crystal & symmetry & case & functional & remark & result & experimental value \\
\hline
PuAs & Fm-3m & - & HSE12s & - & theoretical band gap E_g 0.0 eV & - \\
monoclinic Ca3Rh8In & Cm, #8 & neutral vacant calcium site (next to 3 Ca, 1 In and 12 Rh), cell size N_atoms = 36 & DFT-r2SCAN & - & mean radial displacement of the defect's first coordination shell (positive outward) -0.147 Å; maximum host-atom displacement 1.910 Å & - \\
tetragonal Li3Hg2In3Se8 & P-4, #81 & - & vdW-DF2 & - & theoretical band gap E_g 0.7 eV & - \\
monoclinic TaMoS2Se2 & P2/m, #10 & 2D sheet, layer count 2 & HSEsol & - & near-Fermi-level density of states (DOS, window half-width ≈ 0.2 eV) 0.327 states/eV per atom & - \\
orthorhombic Ca2NbNi3As4 & C222, #21 & phosphorus replacing arsenic (site 3 of 3), 1 out of 12 & DFT-HSE06 & - & near-Fermi-level density of states (DOS, window half-width ≈ 0.4 eV) 0.347 states/eV per atom & - \\
brownmillerite Sr2MnGaO5 & - & neutral vacant manganese site, cell size N_atoms = 36 & HISS & - & net magnetic moment of the simulation cell (spin only) 9 μB; maximum local spin moment 2.775 μB & - \\
Mg2CdY3Cu3 & Amm2 & - & DFT-r2SCAN & - & mean atomic volume 21 Å³/atom & - \\
B1 indium arsenide & - & molybdenum replacing indium, 1 out of 16 & DFT-r2SCAN & doubtful & near-Fermi-level density of states (DOS, window half-width ≈ 0.4 eV) 0.420 states/eV per atom & - \\
trigonal Hf3CrAl2C2 & P3m1, #156 & neutral vacant aluminum site (12-fold site), cell size N_atoms = 32 & DFT-r2SCAN & - & mean radial displacement of the defect's first coordination shell (positive outward) -0.004 Å; maximum host-atom displacement 0.123 Å & - \\
tetragonal ordered Cd0.25Hg0.375Zn0.375S & P-4, #81 & magnesium replacing zinc (site 1 of 2), 1 out of 6 & DFT (LDA) & - & theoretical largest E_g near the Fermi energy 0.588 eV; theoretical HOMO-LUMO gap 0.588 eV & - \\
Sr2LuBiO6 & C2/m & neutral Lu-on-Sr antisite, 30-atom cell & r2SCAN+D4 & - & net magnetic moment of the simulation cell (spin only) 1 μB; maximum local spin moment 0.151 μB & - \\
orthorhombic ordered InP0.5As0.5(010) & Pmc2_1, #26 & 14.6 Å thick & DFT-HSE06 & - & ionization energy 5.3 eV & - \\
MnAlTe4 & P2/m & sheet, 2 layers & DFT-HSE06 & doubtful: this k-mesh is coarse for a metal & vacuum work function 5.4 eV & - \\
tetragonal Sr2TiRuO6 & P4/mmm, #123 & - & MS2 & - & near-Fermi-level density of states (DOS, window half-width ≈ 0.4 eV) 0.370 states/eV per atom & - \\
HfAu5 & C2/m & (100) surface, 13.2 Å film & DFT-r2SCAN & - & average nearest-neighbor distance 2.840 Å; film thickness t from the outermost nuclear positions 11.76 Å; shortest interatomic distance 2.796 Å & - \\
tetragonal Zr3SiO8 & I-42m, #121 & fluorine replacing oxygen (4-fold site), 1 out of 32 & r2SCAN+rVV10 & - & net magnetic moment of the simulation cell (spin only) 0.991 μB; maximum local spin moment 0.362 μB & - \\
monoclinic YRuO4 & P2_1/c, #14 & - & SevenNet-l3i5 (machine-learned potential) & - & formation enthalpy -2.0 eV per atom & - \\
monoclinic zirconia(010) & C2/m, #12 & 10.4 Å thick & TASK & - & ionization energy 5.7 eV & - \\
tetragonal SrRuZnP & P4/nmm, #129 & neutral vacant ruthenium site, cell size N_atoms = 32 & DFT-HSE06 & - & near-Fermi-level density of states (DOS, window half-width ≈ 0.4 eV) 0.354 states/eV per atom & - \\
monoclinic CaLa2RuO6 & P2_1/c, #14 & tin replacing calcium, 1 out of 4 & DFT-r2SCAN & - & theoretical largest E_g near the Fermi energy 0.234 eV; theoretical HOMO-LUMO gap 0.234 eV & - \\
Sr2Cu3Al6 & - & (10-10)-oriented film, thickness t ≈ 13 Å (ordered-cell indices), Au substitution at the outermost Cu sites & DFT-r2SCAN & - & near-Fermi-level density of states (DOS, window half-width ≈ 0.2 eV) 0.374 states/eV per atom & - \\
NiAs-type BaO & P63/mmc & (10-10) surface, 9.7 Å film & HISS & - & theoretical band gap E_g 2.2 eV & bulk BaO (Fm-3m): band gap = 4.2 eV (single crystal) \\
Pb2GeBr6 & P-31m & sheet, 1 layer & DFT-HSE06 & - & theoretical E_g^dir 3.373 eV & - \\
tetragonal TiWCu(100) & P4/nmm, #129 & 6.3 Å thick & DFT-r2SCAN & - & average nearest-neighbor distance 2.539 Å; film thickness t from the outermost nuclear positions 4.653 Å; shortest interatomic distance 2.485 Å & - \\
TaSn2SSe5 & P3m1 & neutral S-on-Se antisite (site 2 of 5), 36-atom cell & optB88-vdW & - & near-Fermi-level density of states (DOS, window half-width ≈ 0.4 eV) 0.278 states/eV per atom & - \\
rhombohedral Ga7Te10 & R32, #155 & molybdenum replacing tellurium (site 2 of 5), 1 out of 20 & DFT (LDA) & doubtful: it includes the strain energy of another functional's geometry & ΔE_sub 5.0 eV & - \\
tetragonal CaMgF4 & P4/mmm, #123 & - & DFT-PBEsol & - & orientationally averaged effective hole mass (harmonic average) 1.903 m₀; CaF2–MgF2 mixing energy (Fm-3m endmembers as reference) 41.25 meV atom⁻¹ & - \\
trigonal PtAu2 & P-3m1, #164 & - & DFT (LDA) & - & near-Fermi-level density of states (DOS, window half-width ≈ 0.2 eV) 0.424 states/eV per atom; avg. Fermi velocity v_F 8.048 10⁵ m/s & - \\
Sr2SeBr2 & R-3m & - & rVV10 & without LO-TO splitting & highest phonon wavenumber at q = 0 (without LO–TO splitting) 171 1/cm & - \\
Cd2HgS3 & P3m1 & (11-20) surface, 4.1 Å film & DFT-PBEsol & - & E_surf 0.3 J m⁻² & - \\
Cu2CdGeSTe3 & Cm & (010) surface, 12.7 Å film & r2SCAN+D3(BJ) & - & electron affinity χ 4.4 eV & - \\
B20 nickel monosilicide & - & gold replacing silicon, 1 out of 16 & mBEEF & doubtful: it includes the strain energy of another functional's geometry & ΔE_sub -0.5 eV & - \\